DFT results

Within PET-OMAD-S (machine-learned potential), rhombohedral ordered Mg0.25Hg0.75Te (R3m) is found to have a V/N of 34.3 Å^3/atom.
monoclinic C26H12Br4FeO2S12 (C2/c) (under biaxial strain of -2% in the (001) plane) was studied in rVV10, where its theoretical band gap E_g equals 0.00 eV.
Within GGA-PBEsol, tetragonal VZnGa2 (I-4m2) (+2.4% [001] uniaxial strain) is found to have a density of states within about 0.2 eV of the Fermi energy of 0.461 states/eV per atom, an average band velocity magnitude at E_F of 3.851 10⁵ m/s, an E_strained − E_unstrained of 4.998 meV per atom and a σ (uniaxial, tension positive) of 4.767 GPa.
Within HSE06 hybrid DFT, C12H28NiP2Se4 (P21/c) is found to have a theoretical band gap E_g of 3.00 eV.
Within PET-OMat-S+D3(BJ) (machine-learned potential), monoclinic MgCd2SSe2 (Cm) is found to have a V/N of 26.5 Å^3/atom.
orthorhombic Rb2K2Cd2SnSi (Amm2) was studied in GGA-PBEsol, where its V/N equals 36.2 Å^3/atom.
Within r2SCAN meta-GGA, BaPb2GaO4F (I4/mcm) is found to have a V/N of 15.6 Å^3/atom.
Within r2SCAN meta-GGA, Pb3Hg4Se2Te5 (R3m) is found to have a hole conductivity effective mass (directional harmonic mean) of 0.144 mₑ.
Within rSCAN, orthorhombic Cs2ZnClI3 (Immm) is found to have an effective mass of electrons of 0.49 mₑ.
Within GGA-PBEsol, Co3Ni (R-3m) is found to have a formation enthalpy of 0.01 eV atom⁻¹.
Within SevenNet-l3i5 (machine-learned potential), tetragonal Na2GaBO4 (I-4) (remark: without LO-TO splitting) is found to have an ω_max(Γ) of 829 cm-1.
paramelaconite (Cu4O3) was studied in HSE06 hybrid DFT, where its net magnetization equals 0.29 Bohr magnetons per atom.